Calculated properties

[r2SCAN] amorphous Ga2O3 (a-Ga2O3), O atom (bonded to 3 Ga; 3.56 Å from the defect) at interstitial H (charge -1; as H on metal; nearest metals Ga at 1.6 Å, Ga at 2.5 Å, Ga at 3.0 Å, Ga at 3.2 Å and Ga at 3.3 Å) (remark: not checked against measurements; a learned potential made the glass; usually not the lowest form at this charge; includes a lasting rearrangement of the glass; without the cell's charged background, about 0.2 eV higher per unit of positive charge; with the core hole its sign may differ): initial-state O 1s core-level binding energy shift relative to the O average in the defect-free film = 0.27 eV, O 1s binding energy shift without final-state effects, relative to the same atom in the absence of the defect = 0.06 eV
[LAK on r2SCAN geometries] amorphous In-Ga-Zn-O (In:Ga:Zn = 3:2:1), In atom (bonded to 5 O; 2.49 Å from the defect) at interstitial H (charge -1; as a hydroxyl; nearest metals Ga at 2.3 Å, In at 2.5 Å, Ga at 2.5 Å, In at 2.6 Å and In at 2.9 Å) (remark: such values missed their lab check, which had only other elements; a learned potential made the glass; metals trap two of the electrons, and in HSE06 such forms are almost never as stable as charge +1; includes a lasting rearrangement of the glass): ¹¹⁵In quadrupole coupling C_Q (eQV_zz/h) = 195 MHz
[HSE06] theta-alumina, substitutional Si on the Al site (SiAl), at the Al site with 4 O neighbors (average distance 1.77 Å), spin moment 0 μB in the +1 charge state and 1 μB in the 0 charge state (remark: one charge is never the lowest (negative U); from an extrapolated curve; such values missed their lab check): relaxation energy in charge state 0, from the equilibrium geometry of charge state +1 = 2.09 eV, electron–phonon coupling strength (Huang–Rhys factor) in charge state 0, from the geometry of charge state +1 = 31
[a collision-limit estimate on PBE0-D3(BJ)] the gas-phase reaction HfPh(OMe)3 → Hf(OMe)3 + Ph (remark: not checked against measurements): maximum possible log10 k∞ at 200 °C, k∞ in s⁻¹ = -19.1, maximum possible log10 k∞ at 300 °C, k∞ in s⁻¹ = -12.3, maximum possible log10 k∞ at 400 °C, k∞ in s⁻¹ = -7.6
[r2SCAN on r2SCAN+rVV10 geometries] AlN(10-10) (clean surface), Hf atom (in C9H24HfN3; bonded to 3 N, and to 2 N of the surface) of reacted Hf(NEtMe)4 (split into C9H24HfN3 (on Al and N) and C3H8N (on Al)), surface coverage 0.59 nm⁻² (remark: other products may be lower): ground-state Bader charge of Hf = 2.35 e, Hf Bader charge (core-hole state, incl. hole charge) = 2.26 e, increase in the adsorbate's Bader electron population with the core hole (an overestimate of the charge transfer) = 0.47
[r2SCAN on PBEsol geometries] Rh in Fm-3m, randomly placed Ta atoms on Rh sites, 2.9 per 100 lattice sites: DOS at EF = 1.1 states/(eV atom)
[PBEsol on HSE06 geometries] α-quartz silica, C-K pair (C_O–K_i), net charge +1, spin quantum number 1, approx. C1 local symmetry: N↑ − N↓ summed over all C atoms = 1.62 electrons, N↑ − N↓ summed over all K atoms = 0.04 electrons, N↑ − N↓ summed over all O atoms = 0.26 electrons, N↑ − N↓ summed over all Si atoms = 0.09 electrons
[r2SCAN+rVV10] O dangling bond (backed by one Si) near the interface of amorphous SiO2 on monolayer MoS2, 1.6 Å into the amorphous SiO2 from interface 1, total charge 0, reaction: O-H + H′2 → O-H′ + HH′ (remark: one path at one site in one model; the same calculation in HSE06 missed its lab check): barrier for the forward reaction = 1.98 eV, backward barrier = 1.98 eV, energy of the final state relative to the initial state = 0.00 eV
[ωB97M-V//r2SCAN+rVV10] SiH2(NHtBu)2 adsorbed on Si(111), with one Cl on each top Si atom, 0.65 intact molecules per nm² (remark: not checked against measurements): adsorption energy, defined as E(adsorbate/surface) − E(surface) − E(free adsorbate) = -0.59 eV
[DD-PBE0 on r2SCAN+rVV10 geometries] perovskite BaTiO3 with 1 Zn for Ti and 1 O vacancy in 8 formula units, lowest arrangement found, stress-free, space group Cm (remark: not checked against measurements): calculated bandgap = 3.46 eV
[HSE06 ΔSCF] Si4O5N2 film on the Si(001) substrate, Si atom (bonded to 1 H at 1.49 Å, 1 O at 1.63 Å and 2 Si at 2.32 to 2.36 Å; bonded to the added H; 1.1 Å into the Si from the interface) at a regular Si-Si bond with added 2 H (charge 0; 1.0 Å into the Si from the interface) in a stack (remark: atoms' shifts narrowly missed their lab check; one small model of the interface; a bond of the stack has broken; the frozen core made Si's shifts 12% too large in test molecules): Si 2p core-level shift (CLS) referenced to the same atom in the defect-free cell = -0.03 eV
[optB88-vdW//rev-vdW-DF2] reaction Al(CH3CH(CH2)CH3)2(Cp)* → Al(CH3CH(CH2)CH3)(Cp)* + CH3CH(CH2)CH3* on Al/Cu-terminated θ-CuAl2(101) (remark: the same calculation in rev-vdW-DF2 missed its lab check): activation energy (Ea) relative to the adsorbed reactant state = 0.45 eV, ETS relative to the gas-phase reactant = -1.13 eV
[r2SCAN] cubic yttrium oxide in #206, Al-O pair (Al_Y–O_i), ground-state structure at each charge state q (remark: not checked against measurements): ε(0/-2) − Ev = 1.57 eV, pressure derivative of the (0/-2) level position above the valence-band maximum = 43 meV/GPa, d[EC − ε(0/-2)]/dP = -16 meV/GPa
[DD-r2SCAN] zinc-blende gallium phosphide, substitutional Ta on the Ga site (TaGa), ground-state structure at each charge state q (remark: the spin is unsure; not checked against measurements): P_min (q = -1, EF at VBM), lowest principal value of the elastic dipole tensor Pij (P > 0 for expansion) = 2.6 eV, second-largest principal value of the elastic dipole tensor Pij at q = -1 with the Fermi level at the valence band edge (positive sign for expansion) = 2.6 eV, largest eigenvalue of the defect force-dipole tensor at charge -1, with the Fermi level at the valence band edge (positive when the defect expands the lattice) = 5.2 eV
[r2SCAN+rVV10//rev-vdW-DF2] reaction Ru(acac)2(CO)2* → Ru(acac)(CO)2* + acac* on Al-terminated RuAl(100) precovered with 1.9 acac per nm², 1.61 nm² cell, acac: acetylacetonate (remark: the same calculation in rev-vdW-DF2 missed its lab check on clean surfaces' barriers; the barrier may be far too high, as the path may not begin at the reactant's lowest pose; the clean surface was searched harder than the layer; it binds differently on the clean surface): coverage-induced shift of the transition-state energy from its clean-surface value, both relative to the gas phase = 0.89 eV
[ωB97X-D3(BJ)] gas-phase protolysis Pt(CH3)2(cod) + (CH3)3CNH2 → Pt((CH3)3CNH)(CH3)(cod) + CH4, cod: 1,5-cyclooctadiene: first reactant's reacting Pt–C bond length = 2.06 Å, Mayer bond order (MBO) of the reactive Pt–C bond in the first reactant = 0.93, Hirshfeld atomic charge on platinum in reactant 1 = 0.36 e, length of the reacting H–N bond in the second reactant = 1.02 Å, Mayer bond order (MBO) of the reactive H–N bond in the second reactant = 0.99